Computed values

intermetallic NiCu2, (010) thin film, thickness t ≈ 11 Å
functional: GGA-PBEsol
work function Φ: 4.9 eV

scandium aluminum oxide (ScAl3O6) (space group P-3m1), (10-10) surface plane, 5.4 Å slab
functional: HSE
electron affinity (EA): 2.9 eV

barium strontium silicide (Ba2SrSi6) (space group P-1), neutral strontium self-interstitial, calculated in a cell of 36 atoms
functional: r²SCAN
DOS near E_F (about ±0.4 eV): 0.331 states/eV per atom

RuOCl2 (space group Immm), sheet, 3 layers
functional: DFT-LDA
work function Φ: 5.9 eV

Pb2SSe (space group R-3m), (11-20) surface, 6.5 Å film
functional: PET-OMat-S (machine-learned potential)
surface formation energy: 0.5 J/m2

Hf2ZrTiCl12 (space group P-31m)
functional: DFT-LDA
remark: doubtful: the k-mesh, or the interpolation on it, may be too coarse
degree of spin polarisation around E_F: 37.86 %
largest local magnetic moment (spin contribution): 0.481 μB

(11-20)-oriented CdHgSTe surface (space group R3m), 8.7 Å slab
functional: DFT-LDA
calculated band gap E_g: 1.1 eV

magnesium cadmium zinc telluride (MgCdZnTe3) (space group P63mc), selenium substitutional on tellurium (next to 1 Cd and 3 Mg), 1 of 18 replaced
functional: HSE06@PBE
calculated widest gap in the density of states around E_F: 1.803 eV
calculated highest occupied to lowest unoccupied eigenvalue gap: 1.803 eV

Ta2Se3S, atomically thin sheet
functional: GGA-PBEsol
mean nearest-neighbour distance: 2.513 Å
vertical distance between the top and bottom atoms: 3.480 Å
lattice parameter a: 6.767 Å
b lattice parameter: 11.78 Å
S–neighbour distance averaged over the 3 closest atoms: 2.443 Å
Se–neighbour distance averaged over the 3 closest atoms: 2.594 Å

In3Se2S (space group Cm), atomically thin sheet, 1-layer
functional: PBE+D3(BJ)
formation energy per atom: -0.5 eV/atom

intermetallic PdAu2Cu3Sn6 (space group R3)
functional: PET-MAD-S 1.6 (machine-learned potential)
elastic-constant Debye temperature T_D: 200.0 K

InAl2N2P (space group P3m1), neutral vacant phosphorus site, 24-site supercell, all Δμ = 0 relative to the elemental phases
functional: DFT-LDA
remark: doubtful: it includes the strain energy of another functional's geometry
formation enthalpy: 2.4 eV

(0001)-oriented intermetallic RuCo2 surface (space group P-3m1), 18.7 Å slab
functional: DFT-LDA
remark: doubtful: it includes the strain energy of another functional's geometry
surface formation energy: 2.9 J/m2

NaBiTi2O6 (space group R3), Nb substituting for Ti (6-fold site), 25% Nb
functional: GGA-PBEsol
lattice parameter a: 5.491 Å
unit-cell edge length c: 13.52 Å
average nearest-neighbor distance at the 6-coordinate dopant site: 1.994 Å
relative change in volume per atom: 1.251 %

cubic Laves phase NbCo2, neutral antisite niobium on the cobalt sublattice, calculated in a cell of 24 atoms
functional: GGA-PBE
DOS near E_F (about ±0.4 eV): 1.451 states/eV per atom
largest local magnetic moment (spin contribution): 0.002 μB

RuCoAl2 (space group R-3m)
functional: MACE-MPA-0 (machine-learned potential)
formation energy per atom: -0.6 eV/atom

InN (indium(III) nitride), (110) thin film, around 8 angstroms thick, outermost indium swapped out for titanium
functional: GGA-PBEsol
DOS near E_F (about ±0.2 eV): 0.487 states/eV per atom
degree of spin polarisation around E_F: 59.40 %
largest local magnetic moment (spin contribution): 0.430 μB

gallium aluminum antimonide (GaAlSb2) (space group R3m), (11-20) surface plane, 4.3 Å slab
functional: PBE+D3
remark: doubtful: it includes the strain energy of another functional's geometry
surface formation energy: 0.6 J/m2

FeOCl-type zirconium nitride iodide, atomically thin sheet, 2 layers thick
functional: r2SCAN+rVV10
m_e*: 0.30 m_e

intermetallic Co2PtNi (space group Pmmm), zinc substitutional on platinum, 25% Zn doping
functional: TPSS
DOS near E_F (about ±0.4 eV): 1.079 states/eV per atom
degree of spin polarisation around E_F: -67.06 %
total spin moment m_s of the cell: 17.11 μB
largest local magnetic moment (spin contribution): 1.707 μB

W4BO (space group I-4m2), (100) surface, 6.5 Å film
functional: DFT-LDA
remark: doubtful: it includes the strain energy of another functional's geometry
surface formation energy: 2.4 J/m2

(010)-oriented Pd2SiGe surface (space group Pmc21), 18.5 Å slab
functional: BLYP
DOS near E_F (about ±0.2 eV): 0.360 states/eV per atom

Sc6GaAlC2 (space group P4/mmm), neutral Sc vacancy (site 1 of 3), 30-atom cell
functional: GGA-PBEsol
DOS near E_F (about ±0.4 eV): 0.496 states/eV per atom

A15 niobium-germanium (space group Pm-3n)
functional: WC
remark: doubtful
DOS near E_F (about ±0.4 eV): 1.033 states/eV per atom